DFT results

According to CCSD(T)//ωB97X-D3(BJ), the gas-phase ion-pair formation e⁻ + MoOCl(OMe) → MoOCl⁻ + OCH3⁺ (rearranged) + e⁻ (remark: not checked against measurements; some of this molecule's thresholds have a large triples correction; a ground state's spin is unsure) has a reaction threshold energy from thermochemistry at 0 K of 9.77 eV.
According to r2SCAN-D4//ωB97X-D3(BJ), the gas-phase dissociative ionization e⁻ + Al(EtCp)Me2 → Al(EtCp)Me + CH3⁺ + 2 e⁻ (remark: not checked against measurements) has a reaction threshold energy from thermochemistry at 0 K of 13.17 eV.
At the r2SCAN-D4//ωB97X-D3(BJ) level, dissociative electron attachment to gas-phase RhOI2 yielding O⁻ and RhI2 (remark: not checked against measurements; a ground state's spin is unsure) shows a reaction threshold energy from thermochemistry at 0 K of 2.67 eV.
At the ωB97M-V//ωB97X-D3(BJ) level, the gas-phase dissociative electron attachment e⁻ + As(NMe2)3 → As(NMe2)2⁻ + NMe2 (remark: not checked against measurements) shows a reaction threshold energy from thermochemistry at 0 K of 1.57 eV.
According to PBE0-D3(BJ)//ωB97X-D3(BJ), the gas-phase ion-pair formation e⁻ + GaMe(SMe) → Ga(SMe)⁺ + CH3⁻ + e⁻ (remark: not checked against measurements) has a reaction threshold energy from thermochemistry at 0 K of 9.50 eV.
At the ωB97M-V//ωB97X-D3(BJ) level, the reaction TiOI2(g) + e⁻ → TiOI⁺(g) + I⁻(g) + e⁻ (remark: not checked against measurements) shows a reaction threshold energy from thermochemistry at 0 K of 7.92 eV.
According to PBE0-D3(BJ)//ωB97X-D3(BJ), the gas-phase dissociative ionization e⁻ + RhCp(CO)(SMe2) → Rh(CO)(SMe2)⁺ + Cp + 2 e⁻ (remark: not checked against measurements; a ground state's spin is unsure) has a reaction threshold energy from thermochemistry at 0 K of 10.01 eV.
At the CCSD(T)//ωB97X-D3(BJ) level, the ReO3⁻ + OH channel of dissociative attachment to ReO3(OH) in the gas phase (remark: not checked against measurements; some of this molecule's thresholds have a large triples correction) shows a reaction threshold energy from thermochemistry at 0 K of 1.05 eV.
At the CCSD(T)//ωB97X-D3(BJ) level, the gas-phase dissociative electron attachment e⁻ + CuI → Cu + I⁻ (remark: not checked against measurements) shows a reaction threshold energy from thermochemistry at 0 K of -0.15 eV.
At the B2GP-PLYP-D3(BJ)//ωB97X-D3(BJ) level, the gas-phase dissociative ionization e⁻ + SnF4(py) → SnF3(py) + F⁺ + 2 e⁻ (py: pyridine) (remark: not checked against measurements) shows a reaction threshold energy from thermochemistry at 0 K of 22.15 eV.
At the B2GP-PLYP-D3(BJ)//ωB97X-D3(BJ) level, the gas-phase electron–InFBr2 collision process yielding the InBr2⁺ fragment ion, a neutral F atom and 2 free electrons (remark: not checked against measurements) shows a reaction threshold energy from thermochemistry at 0 K of 12.19 eV.
According to B2GP-PLYP-D3(BJ)//ωB97X-D3(BJ), the gas-phase electron–ClNO collision process yielding the NCl⁺ fragment ion, a neutral O atom and 2 free electrons (remark: not checked against measurements) has a reaction threshold energy from thermochemistry at 0 K of 16.04 eV.
At the B2GP-PLYP-D3(BJ)//ωB97X-D3(BJ) level, the gas-phase dissociative electron attachment e⁻ + AlH(iPr) → AlH⁻ + iPr (remark: not checked against measurements) shows a reaction threshold energy from thermochemistry at 0 K of 1.41 eV.
At the B2GP-PLYP-D3(BJ)//ωB97X-D3(BJ) level, dissociative electron attachment to gas-phase CH2Cl yielding Cl⁻ and CH2 (remark: not checked against measurements) shows a reaction threshold energy from thermochemistry at 0 K of 0.47 eV.
According to r2SCAN-D4//ωB97X-D3(BJ), the gas-phase dissociative electron attachment e⁻ + TiF4(NHMe2) → TiF3(NHMe2) + F⁻ (remark: not checked against measurements) has a reaction threshold energy from thermochemistry at 0 K of 2.62 eV.
According to r2SCAN-D4//ωB97X-D3(BJ), the CH2OH⁺ + CF3 + 2e⁻ fragmentation channel of gas-phase CF3CH2OH under electron impact (parent molecule: 2,2,2-trifluoroethanol) has a reaction threshold energy from thermochemistry at 0 K of 11.46 eV.
At the ωB97M-V//ωB97X-D3(BJ) level, the gas-phase dissociative ionization e⁻ + SiCl2(OMe2) → SiCl(OMe2)⁺ + Cl + 2 e⁻ (remark: not checked against measurements) shows a reaction threshold energy from thermochemistry at 0 K of 10.24 eV.
At the r2SCAN-D4//ωB97X-D3(BJ) level, the gas-phase ion-pair formation e⁻ + Ge(OMe)4 → Ge(OMe)3⁻ + OCH3⁺ (rearranged) + e⁻ (remark: not checked against measurements) shows a reaction threshold energy from thermochemistry at 0 K of 8.55 eV.
At the r2SCAN-D4//ωB97X-D3(BJ) level, the gas-phase dissociative electron attachment e⁻ + BH2(NHMe) → BH(NHMe) + H⁻ (remark: not checked against measurements) shows a reaction threshold energy from thermochemistry at 0 K of 3.61 eV.
At the ωB97M-V//ωB97X-D3(BJ) level, the gas-phase electron–IrOBr collision process yielding the IrBr⁺ fragment ion, a neutral O atom and 2 free electrons (remark: not checked against measurements; unsure, as CCSD(T) disagrees) shows a reaction threshold energy from thermochemistry at 0 K of 13.71 eV.
At the r2SCAN-D4//ωB97X-D3(BJ) level, the gas-phase ion-pair formation e⁻ + Ge(OEt)4 → Ge(OEt)3⁻ + OEt⁺ (rearranged) + e⁻ (remark: not checked against measurements) shows a reaction threshold energy from thermochemistry at 0 K of 7.53 eV.
At the r2SCAN-D4//ωB97X-D3(BJ) level, the gas-phase dissociative electron attachment e⁻ + GeH3(OiPr) → GeH2(OiPr)⁻ + H (remark: not checked against measurements) shows a reaction threshold energy from thermochemistry at 0 K of 1.59 eV.
At the r2SCAN-D4//ωB97X-D3(BJ) level, the reaction SF3Cl(g) + e⁻ → SF2Cl⁺(g) + F⁻(g) + e⁻ (remark: not checked against measurements) shows a reaction threshold energy from thermochemistry at 0 K of 8.69 eV.
According to ωB97M-V//ωB97X-D3(BJ), the gas-phase dissociative electron attachment e⁻ + ZnEt(nBu) → ZnEt⁻ + nBu (remark: not checked against measurements) has a reaction threshold energy from thermochemistry at 0 K of 2.10 eV.